Simulation summary

| compound | space group | case | theory | remark | result |
|---|---|---|---|---|---|
| MgCdTeSe | P4mm | 2:2 superlattice | r²SCAN | - | D(E) averaged from about 0.4 eV below to about 0.4 eV above EF 0.115 states/eV per atom |
| Zn2SeS | P4/nmm | 2:2 superlattice | r²SCAN | - | D(E) averaged from about 0.4 eV below to about 0.4 eV above EF 0.203 states/eV per atom |
| TiRhNi4 | F-43m | - | r2SCAN+rVV10 | - | D(E) averaged from about 0.4 eV below to about 0.4 eV above EF 1.244 states/eV per atom |
| CoCu3 | I4/mmm | - | AM05 | - | D(E) averaged from about 0.4 eV below to about 0.4 eV above EF 1.075 states/eV per atom; spin polarization near EF -69.54 %; largest atomic spin magnetic moment 1.394 μB |
| SrMgCoGa2 | P4/mmm | - | HISS | - | D(E) averaged from about 0.4 eV below to about 0.4 eV above EF 0.222 states/eV per atom; spin polarization near EF 50.05 % |
| dizirconium silicide | P4/nmm | - | sX-LDA | - | D(E) averaged from about 0.4 eV below to about 0.4 eV above EF 0.645 states/eV per atom |
| Fe6AlGa | P4/mmm | 1:1 superlattice | AM05 | - | D(E) averaged from about 0.4 eV below to about 0.4 eV above EF 0.984 states/eV per atom; spin polarization near EF -24.83 %; largest atomic spin magnetic moment 2.394 μB |
| ZrHfCrSe | Amm2 | 1:1 superlattice | HSE | doubtful: a missing or small moment may come from starting with too little spin, or none | D(E) averaged from about 0.4 eV below to about 0.4 eV above EF 0.381 states/eV per atom |
| HfAuGeSi | P4/nmm | - | r²SCAN | - | D(E) averaged from about 0.4 eV below to about 0.4 eV above EF 0.384 states/eV per atom |
| Sn6TeSe | Pmm2 | 2:2 superlattice | r²SCAN | doubtful: differences from other cells or methods may come from unequal k-meshes, smearings or other settings | D(E) averaged from about 0.4 eV below to about 0.4 eV above EF 0.364 states/eV per atom |
| Hf4AgHgN2 | P-6m2 | 1:1 superlattice | GGA-PBEsol | - | D(E) averaged from about 0.4 eV below to about 0.4 eV above EF 0.448 states/eV per atom; isotropic shear modulus μ (Hill approximation) 63.48 GPa; Young's modulus (Voigt–Reuss–Hill average) 168.4 GPa; highest zone-center phonon frequency of the computed cell 541.8 cm^-1; ν_VRH 0.327; longitudinal wave speed cL in a polycrystal 4.250 km/s |
| Ni2BC | Amm2 | 1:1 superlattice | MS-B86bl | - | D(E) averaged from about 0.4 eV below to about 0.4 eV above EF 0.483 states/eV per atom |